1. adsorbate-free Al(111), surface Al atom (bonded to 6 Al, and to W of the adsorbate; level with the adsorbate-free surface's top heavy atom) beside the adsorbed product of the step WCl4* → WCl3* + Cl* (earlier: WCl5 dissociates at its bond to Cl), adsorbate coverage of 0.91 per nm²: RPBE ΔSCF on r²SCAN+rVV10 geometries (remark: its lab check passed, but had no case like this; the product may have lower forms) Al 2p3/2 binding energy (referenced to the Fermi level, calibrated to one measured line) 72.47 eV, Al 2p3/2 binding energy shift relative to the substrate peak -0.17 eV